Relaxed structures from a DFT study of interstitial Ni at the threading edge (a-type) dislocation in SiC (P63mc)

They can include metastable forms and reference structures, such as a clean host or a free molecule. Learned potentials proposed many of the starting structures, and made any amorphous part.

The host after the guest has left (240 C and 240 Si atoms), relaxed in r2SCAN:
480
Lattice="13.9724 -16.1839 0.0157 16.7774 16.1839 -0.0009 0 0 10.0766" pbc="T T T"
Si 3.012 -3.28 0.005
Si 8.899 -3.339 0.006
Si 9.937 -0.523 0.005
Si 23.387 -0.305 0.023
Si 4.053 2.118 0.007
Si 7.64 2.107 0.02
Si 16.908 2.378 0.019
Si 19.792 2.5 0.016
Si 22.56 2.497 0.012
Si 15.176 5.045 0.007
Si 18.181 5.093 0.011
Si 21.174 5.149 0.017
Si 16.622 7.715 0.004
Si 19.652 7.7 0.006
Si 18.177 10.329 0.002
Si 4.808 -0.776 0.075
Si 7.11 -0.806 0.109
C 5.957 -3.484 1.848
C 14.856 -13.961 1.896
C 10.43 -11.256 1.887
C 13.502 -11.267 1.894
C 16.633 -11.295 1.903
C 8.989 -8.614 1.884
C 12.037 -8.605 1.889
C 15.122 -8.566 1.895
C 18.236 -8.531 1.901
C 21.33 -8.506 1.904
C 7.475 -6.031 1.876
C 10.498 -5.972 1.884
C 13.529 -5.895 1.889
C 16.629 -5.79 1.892
C 19.764 -5.666 1.902
C 22.894 -5.703 1.899
C 8.903 -3.376 1.882
C 3.027 -3.276 1.887
C 11.847 -3.224 1.892
C 14.882 -3.143 1.889
C 24.642 -3.071 1.895
C 18.051 -2.93 1.891
C 21.395 -2.813 1.891
C 7.296 -0.767 1.933
C 4.679 -0.684 1.925
C 1.847 -0.495 1.872
C 10.024 -0.546 1.883
C 12.955 -0.447 1.888
C 15.929 -0.351 1.877
C 26.578 -0.416 1.895
C 29.614 -0.447 1.894
C 23.554 -0.32 1.894
C 4.11 2.106 1.894
C 7.495 2.064 1.902
C 10.755 2.221 1.892
C 13.842 2.315 1.884
C 25.512 2.302 1.879
C 28.53 2.251 1.888
C 16.805 2.412 1.893
C 19.688 2.38 1.881
C 22.576 2.432 1.876
C 5.817 4.837 1.889
C 8.967 4.905 1.898
C 12.087 4.989 1.892
C 15.145 5.041 1.892
C 24.179 4.993 1.883
C 18.161 5.058 1.888
C 21.157 5.059 1.887
C 22.709 7.608 1.881
C 10.462 7.698 1.89
C 13.561 7.701 1.888
C 16.619 7.695 1.888
C 19.652 7.66 1.883
C 21.199 10.195 1.875
C 18.184 10.312 1.884
C 12.063 10.392 1.883
C 15.148 10.366 1.885
C 16.829 13.022 1.886
C 13.782 13.057 1.884
Si 13.226 -14.86 2.523
Si 11.928 -12.16 2.521
Si 15.025 -12.175 2.519
Si 10.5 -9.498 2.522
Si 13.571 -9.483 2.521
Si 16.676 -9.47 2.52
Si 19.788 -9.479 2.52
Si 5.94 -6.851 2.522
Si 8.995 -6.876 2.521
Si 12.031 -6.836 2.52
Si 15.103 -6.754 2.519
Si 18.219 -6.664 2.519
Si 21.323 -6.631 2.521
Si 4.451 -4.267 2.514
Si 7.451 -4.311 2.513
Si 10.419 -4.22 2.518
Si 13.413 -4.109 2.518
Si 16.525 -3.954 2.518
Si 26.153 -4.007 2.527
Si 22.968 -3.855 2.521
Si 19.732 -3.753 2.525
Si 5.978 -1.78 2.509
Si 8.725 -1.629 2.518
Si 3.197 -1.511 2.532
Si 11.562 -1.437 2.517
Si 14.548 -1.363 2.517
Si 28.035 -1.351 2.525
Si 24.97 -1.303 2.521
Si 17.675 -0.998 2.459
Si 21.835 -0.94 2.526
Si 5.71 0.981 2.469
Si 9.27 1.178 2.503
Si 2.38 1.257 2.502
Si 12.413 1.326 2.513
Si 15.415 1.413 2.516
Si 23.965 1.442 2.515
Si 26.947 1.354 2.522
Si 21.138 1.45 2.52
Si 4.211 3.928 2.497
Si 7.413 3.909 2.497
Si 10.579 4.03 2.509
Si 13.662 4.101 2.518
Si 25.654 4.064 2.52
Si 16.676 4.158 2.532
Si 19.664 4.165 2.525
Si 22.642 4.159 2.525
Si 8.921 6.747 2.511
Si 24.223 6.731 2.522
Si 12.025 6.793 2.516
Si 15.095 6.808 2.523
Si 18.135 6.803 2.525
Si 21.168 6.79 2.527
Si 19.668 9.388 2.523
Si 10.474 9.525 2.511
Si 13.59 9.484 2.516
Si 16.648 9.453 2.521
Si 15.27 12.137 2.516
Si 18.276 12.064 2.521
Si 17.079 14.799 2.513
Si 18.254 1.475 2.601
C 5.957 -1.871 4.326
C 13.27 -14.867 4.423
C 11.947 -12.17 4.417
C 15.042 -12.181 4.42
C 10.507 -9.508 4.413
C 13.577 -9.494 4.417
C 16.681 -9.477 4.423
C 19.792 -9.496 4.429
C 5.941 -6.855 4.403
C 8.997 -6.891 4.405
C 12.028 -6.851 4.412
C 15.094 -6.775 4.418
C 18.219 -6.682 4.426
C 21.326 -6.646 4.429
C 4.445 -4.295 4.387
C 7.453 -4.341 4.39
C 10.414 -4.248 4.402
C 13.387 -4.127 4.413
C 16.489 -4.011 4.417
C 26.172 -4.012 4.428
C 22.971 -3.867 4.433
C 19.732 -3.773 4.429
C 8.753 -1.707 4.398
C 3.239 -1.534 4.406
C 11.522 -1.466 4.411
C 14.503 -1.386 4.41
C 28.076 -1.362 4.421
C 24.994 -1.311 4.415
C 17.61 -1.235 4.383
C 5.655 1.059 4.413
C 9.247 1.177 4.42
C 2.415 1.259 4.413
C 12.369 1.313 4.419
C 26.986 1.344 4.417
C 15.395 1.384 4.419
C 23.994 1.419 4.409
C 21.098 1.476 4.424
C 4.215 3.934 4.407
C 7.406 3.88 4.412
C 10.567 4.016 4.414
C 25.666 4.05 4.414
C 13.648 4.081 4.418
C 16.664 4.148 4.426
C 22.642 4.144 4.406
C 19.671 4.23 4.401
C 8.917 6.73 4.415
C 24.225 6.722 4.408
C 12.021 6.781 4.416
C 15.091 6.799 4.417
C 18.126 6.806 4.41
C 21.176 6.801 4.405
C 16.651 9.448 4.409
C 19.665 9.379 4.401
C 10.476 9.515 4.416
C 13.596 9.477 4.414
C 15.293 12.129 4.408
C 18.292 12.054 4.4
C 17.126 14.782 4.409
C 21.794 -1.02 4.456
C 18.303 1.564 4.482
C 20.744 0.03 4.738
Si 14.885 -13.968 5.043
Si 10.443 -11.267 5.043
Si 13.515 -11.278 5.04
Si 16.639 -11.302 5.036
Si 8.992 -8.624 5.042
Si 12.04 -8.615 5.04
Si 15.12 -8.58 5.038
Si 18.237 -8.547 5.039
Si 21.33 -8.522 5.041
Si 7.475 -6.046 5.041
Si 10.493 -5.99 5.04
Si 13.518 -5.908 5.038
Si 16.61 -5.822 5.034
Si 19.761 -5.692 5.035
Si 22.901 -5.718 5.041
Si 5.953 -3.53 5.044
Si 8.893 -3.431 5.046
Si 3.051 -3.291 5.033
Si 11.817 -3.242 5.037
Si 14.846 -3.16 5.035
Si 24.664 -3.069 5.046
Si 17.985 -3.01 5.015
Si 21.415 -2.864 5.046
Si 4.793 -0.703 4.999
Si 12.896 -0.467 5.042
Si 15.91 -0.384 5.03
Si 26.62 -0.424 5.043
Si 23.559 -0.32 5.034
Si 7.488 2.021 5.035
Si 4.11 2.117 5.019
Si 10.736 2.213 5.037
Si 28.561 2.239 5.044
Si 13.825 2.289 5.045
Si 25.534 2.286 5.048
Si 22.589 2.399 5.048
Si 5.818 4.822 5.026
Si 8.96 4.88 5.025
Si 12.08 4.972 5.035
Si 15.134 5.026 5.047
Si 24.185 4.981 5.043
Si 18.147 5.071 5.049
Si 21.175 5.08 5.041
Si 22.715 7.61 5.042
Si 10.462 7.683 5.03
Si 13.561 7.693 5.038
Si 16.615 7.694 5.041
Si 19.651 7.657 5.042
Si 21.198 10.182 5.04
Si 18.192 10.307 5.037
Si 12.073 10.388 5.033
Si 15.158 10.362 5.036
Si 16.86 13.014 5.035
Si 13.813 13.053 5.031
Si 7.27 -1.032 5.097
Si 9.956 -0.563 5.06
Si 1.922 -0.506 5.054
Si 29.67 -0.456 5.051
Si 18.888 -0.105 5.105
Si 16.789 2.394 5.083
Si 19.715 2.531 5.065
C 14.872 -13.964 6.938
C 10.438 -11.253 6.928
C 13.506 -11.267 6.93
C 16.629 -11.295 6.932
C 8.998 -8.595 6.922
C 12.037 -8.598 6.927
C 15.115 -8.576 6.931
C 18.234 -8.553 6.938
C 21.331 -8.523 6.94
C 7.48 -6.013 6.916
C 10.489 -5.955 6.922
C 13.516 -5.894 6.928
C 16.609 -5.831 6.932
C 19.752 -5.709 6.937
C 22.881 -5.707 6.942
C 5.952 -3.507 6.906
C 8.866 -3.358 6.912
C 3.043 -3.288 6.903
C 11.807 -3.22 6.922
C 14.85 -3.158 6.926
C 17.987 -3.057 6.918
C 24.615 -3.059 6.941
C 21.317 -2.837 6.943
C 5.132 -0.787 6.873
C 6.769 -0.811 6.886
C 2.044 -0.51 6.936
C 9.795 -0.548 6.937
C 12.852 -0.462 6.927
C 29.692 -0.453 6.938
C 15.884 -0.404 6.923
C 26.615 -0.421 6.932
C 23.566 -0.334 6.915
C 4.11 2.121 6.923
C 7.576 2.097 6.933
C 10.78 2.236 6.932
C 28.549 2.247 6.932
C 13.857 2.301 6.935
C 25.523 2.296 6.931
C 19.741 2.544 6.929
C 22.617 2.507 6.912
C 5.827 4.814 6.928
C 8.986 4.915 6.921
C 12.099 4.994 6.927
C 15.155 5.031 6.935
C 24.197 5.029 6.921
C 18.159 5.093 6.927
C 21.176 5.139 6.912
C 22.719 7.647 6.918
C 10.465 7.699 6.926
C 13.566 7.706 6.928
C 16.617 7.712 6.924
C 19.648 7.688 6.918
C 21.197 10.208 6.913
C 18.186 10.324 6.917
C 12.06 10.402 6.927
C 15.153 10.378 6.924
C 16.856 13.026 6.918
C 13.792 13.063 6.92
C 18.855 -0.314 6.971
C 16.842 2.36 6.962
Si 18.126 -4.862 7.55
Si 4.58 -2.497 7.544
Si 16.317 -2.186 7.549
Si 19.485 -2.059 7.545
Si 7.384 5.795 7.549
Si 16.526 -13.101 7.565
Si 13.363 -13.046 7.564
Si 11.989 -10.369 7.561
Si 15.083 -10.379 7.56
Si 18.227 -10.411 7.561
Si 8.956 -10.331 7.563
Si 7.482 -7.729 7.563
Si 10.515 -7.712 7.561
Si 13.563 -7.684 7.559
Si 16.658 -7.651 7.558
Si 19.774 -7.582 7.559
Si 22.874 -7.564 7.564
Si 5.955 -5.192 7.563
Si 8.957 -5.105 7.565
Si 11.96 -5.005 7.558
Si 15.016 -4.954 7.556
Si 24.497 -4.855 7.562
Si 21.311 -4.741 7.56
Si 7.34 -2.551 7.567
Si 10.239 -2.332 7.56
Si 13.246 -2.251 7.555
Si 26.271 -2.192 7.563
Si 23.09 -2.075 7.562
Si 3.762 0.343 7.564
Si 8.082 0.34 7.583
Si 0.571 0.447 7.557
Si 11.22 0.456 7.565
Si 14.274 0.518 7.557
Si 25.174 0.534 7.565
Si 28.223 0.478 7.566
Si 17.268 0.586 7.593
Si 20.091 0.846 7.572
Si 22.318 0.813 7.572
Si 5.837 2.939 7.565
Si 9.114 3.103 7.555
Si 12.263 3.2 7.559
Si 27.078 3.169 7.564
Si 15.304 3.257 7.58
Si 24.121 3.299 7.565
Si 18.245 3.362 7.581
Si 21.186 3.446 7.576
Si 10.512 5.876 7.552
Si 13.608 5.92 7.561
Si 22.707 5.932 7.566
Si 16.641 5.96 7.566
Si 19.657 5.971 7.568
Si 21.187 8.494 7.562
Si 12.022 8.604 7.554
Si 15.102 8.606 7.558
Si 18.145 8.579 7.56
Si 19.73 11.15 7.556
Si 13.643 11.284 7.552
Si 16.711 11.256 7.555
Si 18.43 13.898 7.554
Si 15.392 13.957 7.551
C 8.943 -10.326 9.447
C 7.482 -7.715 9.444
C 10.514 -7.703 9.45
C 5.958 -5.161 9.434
C 8.972 -5.088 9.447
C 4.523 -2.482 9.428
C 7.397 -2.509 9.433
C 10.29 -2.306 9.45
C 19.578 -2.098 9.444
C 3.573 0.373 9.433
C 8.277 0.381 9.439
C 11.329 0.481 9.447
C 14.364 0.542 9.446
C 27.041 3.18 9.449
C 24.086 3.299 9.438
C 21.18 3.478 9.445
C 22.706 5.943 9.444
C 19.66 5.986 9.446
C 21.191 8.506 9.443
C 18.142 8.587 9.448
C 19.717 11.156 9.446
C 13.627 11.292 9.449
C 16.695 11.266 9.449
C 18.38 13.911 9.445
C 15.345 13.966 9.446
C 14.446 -15.722 9.456
C 16.497 -13.09 9.469
C 13.326 -13.035 9.459
C 11.975 -10.361 9.454
C 15.072 -10.37 9.462
C 18.227 -10.41 9.469
C 13.563 -7.673 9.456
C 16.662 -7.643 9.462
C 19.774 -7.571 9.468
C 22.876 -7.558 9.469
C 11.975 -4.988 9.453
C 15.034 -4.939 9.455
C 18.14 -4.852 9.459
C 24.487 -4.851 9.462
C 21.318 -4.745 9.469
C 13.298 -2.232 9.453
C 16.374 -2.169 9.453
C 26.226 -2.186 9.462
C 23.047 -2.083 9.464
C 25.054 0.546 9.455
C 28.143 0.489 9.457
C 17.41 0.616 9.476
C 20.402 0.827 9.479
C 22.035 0.811 9.463
C 5.84 2.901 9.463
C 9.145 3.121 9.463
C 12.301 3.22 9.455
C 15.346 3.276 9.461
C 18.29 3.362 9.45
C 7.384 5.799 9.456
C 10.523 5.888 9.456
C 13.621 5.932 9.455
C 16.656 5.964 9.452
C 12.021 8.611 9.452
C 15.101 8.613 9.451
Si 14.823 -13.957 10.082
Si 13.486 -11.259 10.08
Si 16.613 -11.288 10.082
Si 10.419 -11.243 10.08
Si 8.99 -8.587 10.081
Si 12.032 -8.589 10.079
Si 15.112 -8.565 10.078
Si 18.232 -8.545 10.079
Si 21.33 -8.514 10.082
Si 7.478 -5.992 10.08
Si 10.497 -5.946 10.079
Si 13.528 -5.879 10.076
Si 16.621 -5.813 10.074
Si 19.751 -5.706 10.079
Si 22.885 -5.711 10.077
Si 5.952 -3.443 10.063
Si 11.846 -3.199 10.08
Si 14.891 -3.134 10.073
Si 18.032 -3.03 10.074
Si 24.594 -3.05 10.077
Si 21.33 -2.881 10.066
Si 1.914 -0.497 10.066
Si 12.945 -0.44 10.079
Si 15.98 -0.377 10.081
Si 26.526 -0.407 10.084
Si 29.611 -0.442 10.084
Si 19.096 -0.337 10.078
Si 10.834 2.249 10.077
Si 13.909 2.316 10.076
Si 25.472 2.307 10.076
Si 28.501 2.255 10.08
Si 5.827 4.816 10.066
Si 9.001 4.929 10.074
Si 12.118 5.006 10.076
Si 24.178 5.028 10.083
Si 10.472 7.706 10.069
Si 13.57 7.715 10.075
Si 22.719 7.654 10.081
Si 21.201 10.228 10.079
Si 12.053 10.409 10.068
Si 15.143 10.385 10.074
Si 16.821 13.038 10.076
Si 13.761 13.074 10.071

The defect in the perfect supercell (240 C, 1 Ni and 240 Si atoms), relaxed in r2SCAN:
481
Lattice="15.3883 -15.992 0 15.3883 15.992 0 0 0 10.0766" pbc="T T T"
Si 12.305 -10.647 0.001
Si 15.394 -10.647 0.001
Si 10.769 -7.99 -0.001
Si 13.849 -7.991 -0.001
Si 16.93 -7.99 -0.001
Si 12.31 -5.328 -0.001
Si 15.389 -5.328 -0.001
Si 4.62 -2.667 -0.001
Si 23.078 -2.667 -0.001
Si 26.151 -2.678 0.001
Si 3.092 -0.002 0.001
Si 24.606 -0.002 0.001
Si 16.936 13.315 0.001
Ni 29.238 0.888 1.282
C 16.952 -13.312 1.883
C 13.849 -13.229 1.916
C 18.472 -10.654 1.887
C 12.304 -10.642 1.888
C 15.395 -10.642 1.888
C 7.692 -7.994 1.887
C 10.768 -7.987 1.887
C 13.849 -7.988 1.888
C 16.931 -7.987 1.887
C 20.006 -7.994 1.887
C 6.157 -5.332 1.887
C 9.232 -5.327 1.888
C 12.31 -5.327 1.888
C 15.389 -5.327 1.888
C 18.466 -5.327 1.888
C 21.542 -5.332 1.887
C 24.616 -5.339 1.887
C 4.623 -2.669 1.888
C 7.697 -2.665 1.888
C 10.773 -2.664 1.888
C 13.849 -2.663 1.888
C 16.926 -2.664 1.888
C 20.002 -2.665 1.888
C 23.076 -2.669 1.888
C 26.147 -2.681 1.888
C 0.085 -0.049 1.916
C 3.098 -0.004 1.888
C 6.165 0 1.887
C 9.237 0.001 1.887
C 12.312 0.001 1.887
C 15.387 0.001 1.887
C 18.462 0.001 1.887
C 21.534 0 1.887
C 24.601 -0.004 1.888
C 27.614 -0.049 1.916
C 4.626 2.667 1.887
C 7.698 2.666 1.887
C 10.774 2.665 1.887
C 13.849 2.665 1.887
C 16.925 2.665 1.887
C 20 2.666 1.887
C 23.073 2.667 1.887
C 26.135 2.68 1.883
C 6.157 5.331 1.887
C 9.234 5.329 1.887
C 12.311 5.329 1.887
C 15.388 5.329 1.887
C 18.465 5.329 1.887
C 21.542 5.331 1.887
C 24.616 5.338 1.887
C 7.693 7.993 1.887
C 10.771 7.992 1.887
C 13.849 7.992 1.887
C 16.928 7.992 1.887
C 20.006 7.993 1.887
C 12.307 10.652 1.887
C 15.392 10.652 1.887
C 18.471 10.653 1.887
C 13.849 13.298 1.883
C 16.941 13.311 1.888
Si 13.85 -11.513 2.525
Si 16.932 -11.535 2.518
Si 9.231 -8.879 2.518
Si 12.306 -8.87 2.519
Si 15.392 -8.87 2.519
Si 18.468 -8.879 2.518
Si 21.543 -8.885 2.518
Si 7.695 -6.218 2.519
Si 10.77 -6.213 2.519
Si 13.849 -6.213 2.519
Si 16.928 -6.213 2.519
Si 20.004 -6.218 2.519
Si 23.079 -6.224 2.519
Si 6.16 -3.555 2.519
Si 9.235 -3.552 2.519
Si 12.311 -3.551 2.519
Si 15.388 -3.551 2.519
Si 18.464 -3.552 2.519
Si 21.539 -3.555 2.519
Si 24.612 -3.564 2.518
Si 1.57 -0.907 2.525
Si 4.63 -0.891 2.518
Si 7.7 -0.888 2.519
Si 10.774 -0.887 2.519
Si 13.849 -0.887 2.519
Si 16.925 -0.887 2.519
Si 19.999 -0.888 2.519
Si 23.068 -0.891 2.518
Si 26.129 -0.907 2.525
Si 3.093 1.774 2.518
Si 6.162 1.777 2.518
Si 9.236 1.777 2.518
Si 12.311 1.777 2.518
Si 15.387 1.777 2.518
Si 18.463 1.777 2.518
Si 21.537 1.777 2.518
Si 24.606 1.774 2.518
Si 4.62 4.444 2.518
Si 7.696 4.442 2.518
Si 10.772 4.441 2.518
Si 13.849 4.441 2.518
Si 16.927 4.441 2.518
Si 20.003 4.442 2.518
Si 23.079 4.444 2.518
Si 26.155 4.457 2.518
Si 9.232 7.105 2.518
Si 12.31 7.105 2.518
Si 15.389 7.105 2.518
Si 18.467 7.105 2.518
Si 21.544 7.107 2.518
Si 10.768 9.767 2.518
Si 13.849 9.768 2.518
Si 16.931 9.767 2.518
Si 20.008 9.768 2.519
Si 12.301 12.426 2.518
Si 15.398 12.426 2.518
Si 18.476 12.427 2.518
Si 15.448 -14.181 2.562
Si 29.238 -0.958 2.562
Si 27.639 1.811 2.562
C 15.394 -14.212 4.431
C 13.849 -11.53 4.416
C 16.928 -11.546 4.413
C 9.233 -8.882 4.413
C 12.309 -8.876 4.413
C 15.39 -8.876 4.413
C 18.466 -8.882 4.413
C 21.543 -8.885 4.413
C 7.695 -6.219 4.413
C 10.771 -6.215 4.413
C 13.849 -6.214 4.413
C 16.927 -6.215 4.413
C 20.003 -6.219 4.413
C 23.079 -6.222 4.413
C 6.159 -3.555 4.413
C 9.235 -3.552 4.413
C 12.311 -3.551 4.413
C 15.388 -3.551 4.413
C 18.464 -3.552 4.413
C 21.54 -3.555 4.413
C 24.614 -3.56 4.413
C 1.556 -0.899 4.416
C 4.625 -0.891 4.413
C 7.698 -0.889 4.413
C 10.774 -0.888 4.413
C 13.849 -0.887 4.413
C 16.925 -0.887 4.413
C 20.001 -0.889 4.413
C 23.074 -0.891 4.413
C 26.143 -0.899 4.416
C 29.238 -0.896 4.431
C 3.082 1.775 4.413
C 6.158 1.776 4.413
C 9.235 1.777 4.413
C 12.311 1.777 4.413
C 15.388 1.777 4.413
C 18.464 1.777 4.413
C 21.541 1.776 4.413
C 24.617 1.775 4.413
C 27.693 1.78 4.431
C 4.617 4.442 4.413
C 7.695 4.442 4.413
C 10.772 4.442 4.413
C 13.849 4.442 4.413
C 16.927 4.442 4.413
C 20.004 4.442 4.413
C 23.082 4.442 4.413
C 26.159 4.446 4.413
C 9.232 7.106 4.413
C 12.31 7.106 4.413
C 15.389 7.106 4.413
C 18.467 7.106 4.413
C 21.544 7.107 4.413
C 10.77 9.77 4.413
C 13.849 9.771 4.413
C 16.929 9.77 4.413
C 20.008 9.77 4.413
C 12.308 12.435 4.413
C 15.391 12.435 4.413
C 18.473 12.432 4.413
Si 13.849 -13.311 5.03
Si 16.936 -13.322 5.042
Si 12.309 -10.651 5.037
Si 15.39 -10.651 5.037
Si 18.468 -10.659 5.037
Si 7.694 -7.995 5.037
Si 10.771 -7.991 5.037
Si 13.849 -7.99 5.037
Si 16.928 -7.991 5.037
Si 20.005 -7.995 5.037
Si 6.157 -5.332 5.037
Si 9.233 -5.328 5.037
Si 12.311 -5.327 5.037
Si 15.388 -5.327 5.037
Si 18.466 -5.328 5.037
Si 21.542 -5.332 5.037
Si 24.618 -5.335 5.037
Si 4.621 -2.668 5.037
Si 7.697 -2.665 5.037
Si 10.773 -2.664 5.037
Si 13.849 -2.664 5.037
Si 16.926 -2.664 5.037
Si 20.002 -2.665 5.037
Si 23.078 -2.668 5.037
Si 26.152 -2.672 5.037
Si 0.013 -0.008 5.03
Si 3.087 -0.004 5.037
Si 6.16 -0.001 5.037
Si 9.236 0 5.037
Si 12.311 0.001 5.037
Si 15.387 0.001 5.037
Si 18.463 0 5.037
Si 21.538 -0.001 5.037
Si 24.612 -0.004 5.037
Si 27.686 -0.008 5.03
Si 4.62 2.665 5.037
Si 7.696 2.665 5.037
Si 10.773 2.665 5.037
Si 13.849 2.665 5.037
Si 16.926 2.665 5.037
Si 20.003 2.665 5.037
Si 23.079 2.665 5.037
Si 26.151 2.67 5.042
Si 6.156 5.33 5.037
Si 9.233 5.33 5.037
Si 12.311 5.33 5.037
Si 15.388 5.33 5.037
Si 18.466 5.33 5.037
Si 21.543 5.33 5.037
Si 24.62 5.333 5.037
Si 7.693 7.994 5.037
Si 10.771 7.994 5.037
Si 13.849 7.994 5.037
Si 16.928 7.994 5.037
Si 20.006 7.994 5.037
Si 12.309 10.658 5.037
Si 15.39 10.658 5.037
Si 18.469 10.657 5.037
Si 13.849 13.316 5.042
Si 16.935 13.32 5.037
C 13.849 -13.318 6.913
C 16.933 -13.323 6.925
C 12.308 -10.654 6.925
C 15.391 -10.654 6.925
C 18.468 -10.659 6.926
C 7.694 -7.995 6.926
C 10.77 -7.992 6.926
C 13.849 -7.992 6.926
C 16.928 -7.992 6.926
C 20.005 -7.995 6.926
C 6.156 -5.331 6.926
C 9.233 -5.329 6.926
C 12.31 -5.328 6.926
C 15.388 -5.328 6.926
C 18.466 -5.329 6.926
C 21.543 -5.331 6.926
C 24.619 -5.334 6.926
C 4.619 -2.667 6.926
C 7.696 -2.665 6.926
C 10.773 -2.664 6.926
C 13.849 -2.664 6.926
C 16.926 -2.664 6.926
C 20.003 -2.665 6.926
C 23.08 -2.667 6.926
C 26.156 -2.671 6.924
C 0.008 -0.005 6.913
C 3.085 -0.001 6.925
C 6.159 0 6.926
C 9.235 0 6.926
C 12.311 0.001 6.926
C 15.388 0.001 6.926
C 18.464 0 6.926
C 21.54 0 6.926
C 24.614 -0.001 6.925
C 27.691 -0.005 6.913
C 4.62 2.666 6.926
C 7.696 2.665 6.926
C 10.773 2.665 6.926
C 13.849 2.665 6.926
C 16.926 2.665 6.926
C 20.003 2.665 6.926
C 23.079 2.666 6.926
C 26.154 2.669 6.925
C 6.156 5.331 6.925
C 9.233 5.33 6.925
C 12.311 5.33 6.925
C 15.388 5.33 6.925
C 18.465 5.33 6.925
C 21.543 5.331 6.925
C 24.619 5.333 6.926
C 7.694 7.995 6.926
C 10.771 7.994 6.925
C 13.849 7.994 6.925
C 16.928 7.994 6.925
C 20.005 7.995 6.926
C 12.31 10.658 6.926
C 15.389 10.658 6.926
C 18.468 10.658 6.926
C 13.849 13.319 6.925
C 16.932 13.321 6.924
Si 12.306 -12.432 7.546
Si 15.393 -12.432 7.546
Si 27.697 -1.784 7.546
Si 1.546 0.89 7.546
Si 26.153 0.89 7.546
Si 29.238 0.888 7.522
Si 15.391 14.208 7.546
Si 18.471 -12.435 7.558
Si 10.769 -9.768 7.557
Si 13.849 -9.769 7.556
Si 16.93 -9.768 7.557
Si 20.007 -9.771 7.557
Si 9.232 -7.105 7.557
Si 12.31 -7.105 7.557
Si 15.389 -7.105 7.557
Si 18.467 -7.105 7.557
Si 21.544 -7.108 7.557
Si 4.618 -4.444 7.557
Si 7.694 -4.441 7.557
Si 10.772 -4.441 7.557
Si 13.849 -4.44 7.557
Si 16.927 -4.441 7.557
Si 20.004 -4.441 7.557
Si 23.081 -4.444 7.557
Si 26.158 -4.447 7.557
Si 3.08 -1.779 7.556
Si 6.157 -1.777 7.557
Si 9.234 -1.776 7.557
Si 12.311 -1.776 7.557
Si 15.388 -1.776 7.557
Si 18.465 -1.776 7.557
Si 21.541 -1.777 7.557
Si 24.618 -1.779 7.556
Si 4.622 0.889 7.557
Si 7.697 0.889 7.557
Si 10.773 0.889 7.557
Si 13.849 0.889 7.557
Si 16.926 0.889 7.557
Si 20.002 0.889 7.557
Si 23.077 0.889 7.557
Si 6.158 3.554 7.556
Si 9.234 3.553 7.557
Si 12.311 3.553 7.557
Si 15.388 3.553 7.557
Si 18.465 3.553 7.557
Si 21.541 3.554 7.556
Si 24.616 3.557 7.558
Si 7.695 6.218 7.557
Si 10.772 6.218 7.556
Si 13.849 6.217 7.556
Si 16.927 6.218 7.556
Si 20.004 6.218 7.557
Si 23.081 6.221 7.557
Si 9.232 8.882 7.557
Si 12.31 8.881 7.556
Si 15.389 8.881 7.556
Si 18.467 8.882 7.557
Si 21.543 8.884 7.557
Si 13.849 11.543 7.558
Si 16.929 11.545 7.557
C 12.295 -12.421 9.44
C 15.404 -12.421 9.44
C 27.692 -1.8 9.44
C 1.562 0.894 9.44
C 26.137 0.894 9.44
C 29.238 0.888 9.36
C 15.395 14.192 9.44
C 18.471 -12.435 9.452
C 10.766 -9.765 9.451
C 13.849 -9.768 9.452
C 16.932 -9.765 9.451
C 20.008 -9.771 9.451
C 9.23 -7.104 9.451
C 12.31 -7.104 9.452
C 15.389 -7.104 9.452
C 18.468 -7.104 9.451
C 21.544 -7.108 9.451
C 26.157 -4.451 9.451
C 4.618 -4.444 9.451
C 7.694 -4.441 9.451
C 10.771 -4.44 9.452
C 13.849 -4.44 9.452
C 16.927 -4.44 9.452
C 20.005 -4.441 9.451
C 23.081 -4.444 9.451
C 3.081 -1.779 9.452
C 6.158 -1.777 9.451
C 9.234 -1.776 9.451
C 12.311 -1.776 9.451
C 15.388 -1.776 9.451
C 18.465 -1.776 9.451
C 21.541 -1.777 9.451
C 24.618 -1.779 9.452
C 4.625 0.889 9.451
C 7.699 0.889 9.451
C 10.774 0.889 9.451
C 13.849 0.889 9.451
C 16.925 0.889 9.451
C 20 0.889 9.451
C 23.073 0.889 9.451
C 6.159 3.554 9.451
C 9.235 3.553 9.451
C 12.311 3.553 9.451
C 15.388 3.553 9.451
C 18.464 3.553 9.451
C 21.54 3.554 9.451
C 24.616 3.557 9.452
C 7.695 6.218 9.451
C 10.772 6.217 9.451
C 13.849 6.217 9.451
C 16.927 6.217 9.451
C 20.004 6.218 9.451
C 23.08 6.221 9.451
C 9.232 8.88 9.451
C 12.31 8.88 9.451
C 15.389 8.88 9.451
C 18.467 8.88 9.451
C 21.543 8.884 9.451
C 13.849 11.544 9.452
C 16.931 11.541 9.451
Si 13.849 -13.262 10.029
Si 0.056 -0.032 10.029
Si 27.643 -0.032 10.029
Si 16.931 -13.324 10.073
Si 18.469 -10.658 10.075
Si 7.693 -7.994 10.075
Si 20.006 -7.994 10.075
Si 6.156 -5.331 10.075
Si 9.232 -5.328 10.075
Si 18.466 -5.328 10.075
Si 21.543 -5.331 10.075
Si 24.618 -5.336 10.075
Si 7.696 -2.665 10.075
Si 10.773 -2.664 10.075
Si 13.849 -2.664 10.075
Si 16.926 -2.664 10.075
Si 20.003 -2.665 10.075
Si 6.162 0 10.075
Si 9.236 0 10.075
Si 12.312 0.001 10.075
Si 15.387 0.001 10.075
Si 18.463 0.001 10.075
Si 21.537 0 10.075
Si 4.621 2.666 10.075
Si 7.697 2.665 10.075
Si 10.773 2.665 10.075
Si 13.849 2.665 10.075
Si 16.926 2.665 10.075
Si 20.002 2.665 10.075
Si 23.077 2.666 10.075
Si 26.156 2.668 10.073
Si 6.157 5.331 10.075
Si 9.234 5.33 10.075
Si 12.311 5.329 10.075
Si 15.388 5.329 10.075
Si 18.465 5.33 10.075
Si 21.542 5.331 10.075
Si 24.618 5.334 10.075
Si 7.694 7.994 10.075
Si 10.771 7.993 10.075
Si 13.849 7.993 10.075
Si 16.928 7.993 10.075
Si 20.005 7.994 10.075
Si 12.309 10.656 10.075
Si 15.39 10.656 10.075
Si 18.469 10.656 10.075
Si 13.849 13.321 10.073
